compound, space group, theory, enthalpy of formation [eV per atom]
tetragonal Ba1 Bi1 Ra1, "I4/mmm, no. 139", r2SCAN, -0.9
orthorhombic Ni1 Si3 Ta3 W2, "Amm2, no. 38", r2SCAN, -0.5
CsCuF6, R-3, r2SCAN+rVV10, -1.7
tetragonal Li1 Pt2 Zn1, "P4/mmm, no. 123", PBEsol, -0.5
orthorhombic Cu2 Ga2 S1 Se3, "Fmm2, no. 42", HSE06, -0.6
Li2Pt2ZnGe2, Pmm2, PBEsol, -0.5
monoclinic Bi1 I2 O2 Sb1, "Cm, no. 8", r2SCAN+rVV10, -1.0
tetragonal Cs1 O8 Rb2 Ta1, "I-42m, no. 121", r2SCAN, -1.6
orthorhombic Al2 Ir1 Pt4 Si1, "Pbam, no. 55", r2SCAN, -0.8
hexagonal N3 Nb1 Ta2, "P-62m, no. 189", r2SCAN, -1.4
UZrC2, R-3m, r2SCAN, -0.6
trigonal P4 Y2 Zn3, "P3m1, no. 156", r2SCAN, -1.0